Computed values

At the r²SCAN+rVV10 level, the etch step (*O)3Si(OCH3) + HF(g) → (*O)2SiF(OCH3) + *OH (HF breaking the Si-O back bond) on α-cristobalite SiO2(101) with 4.9 single silanols per nm² (1.63 nm² cell) (remark: the product has a lower form) shows a ZPE correction to the reaction energy (separated reactants → product) of 0.10 eV.
At the r²SCAN+rVV10 level, the etch step (*Ge)SiF3 + F(g) → *Ge• + SiF4(g) (F• breaking the last Si-Ge back bond, from the Si side) on Ge(111) terminated with one H per outermost Ge atom (1.25 nm² cell) (remark: its electronic state is in doubt) shows a zero-point contribution to the reaction energy with reactants and products both at infinite separation of 0.06 eV.